Simulation summary

When the (10-10) surface of Ca17HgSb6(BO3)6 (space group P31m) is calculated with r²SCAN, the γ_surf is 1.00 J m⁻². When the (001) surface of MgTaN2 (space group I41/amd) is calculated with r²SCAN, the γ_surf is 1.34 J m⁻². When the (010) orthorhombic BaAc4NiS4 surface (space group Cmcm) (nonmagnetic calculation) is calculated with GGA-PBEsol, the γ_surf is 0.33 J m⁻². We ran r²SCAN on the (01-18) rhombohedral SrZr3C2N2 surface (space group R-3m) and found that its γ_surf is 1.20 J m⁻². When the (10-3) monoclinic CdIn3GeN5 surface (space group P2_1) is calculated with r²SCAN, the γ_surf is 1.47 J m⁻². We ran r²SCAN on the (112) monoclinic Cs2NaYBr6 surface (space group P2_1/c) and found that its γ_surf is 0.19 J m⁻². We ran r2SCAN+rVV10 on the (100) surface of SiTe2 (space group I213) and found that its γ_surf is 0.34 J m⁻². When the (11-20) rhombohedral Sc3MoO6 surface (space group R-3) is calculated with r2SCAN+U, the γ_surf is 1.58 J m⁻². When the (111) tetragonal ScNi4As2 surface (space group P4_2/mnm) (nonmagnetic calculation) is calculated with r²SCAN, the γ_surf is 1.64 J m⁻². We ran r²SCAN on the (10-1) surface of Hf2Ta4Rh7Sb7 (space group P1) (remark: may be polar) and found that its γ_surf is 1.77 J m⁻². When the (101) surface of Ir3PtP2 (space group I41md) is calculated with GGA-PBEsol, the γ_surf is 1.84 J m⁻². We ran r²SCAN on the (100) surface of ScNb2Os4Al (space group P4/mmm) and found that its γ_surf is 2.82 J m⁻². When the (311) monoclinic Mg13TeS12 surface (space group C2/m) is calculated with r²SCAN, the γ_surf is 0.45 J m⁻². When the (111) tetragonal Ta2Ir2GaAs surface (space group I-42d) is calculated with r²SCAN (remark: may be polar), the γ_surf is 2.37 J m⁻². When the (114) surface of LaIr2Si (space group I41/amd) is calculated with r²SCAN, the γ_surf is 1.63 J m⁻². When the (8-3-52) rhombohedral MgTi6Ru7 surface (space group R-3) is calculated with r²SCAN, the γ_surf is 2.83 J m⁻². We ran r²SCAN on the (0001) trigonal Ni9RuCu2 surface (space group P-3m1) and found that its γ_surf is 2.06 J m⁻². When the (100) inverse perovskite Sc3InN surface is calculated with r²SCAN, the γ_surf is 1.46 J m⁻². When the (0001) hexagonal germanium(IV) oxide surface (space group P6_3/mmc) is calculated with r2SCAN+rVV10 (remark: perhaps lowered by a distortion), the γ_surf is 0.18 J m⁻². When the (001) tetragonal TiVC2 surface (space group I4_1/amd) is calculated with r²SCAN, the γ_surf is 1.51 J m⁻². We ran r²SCAN on the (01-18) rhombohedral LiSrLa3ZnSb2O12 surface (space group R3) and found that its γ_surf is 1.20 J m⁻². When the (001) tetragonal LiCr4N5 surface (space group I4/m) is calculated with r²SCAN, the γ_surf is 1.24 J m⁻². When the (112) tetragonal ThPtSi surface (space group I4_1md) is calculated with r²SCAN, the γ_surf is 1.33 J m⁻². When the (0001) surface of Na7Bi2Nb5O21 (space group R-3) is calculated with r²SCAN, the γ_surf is 0.39 J m⁻².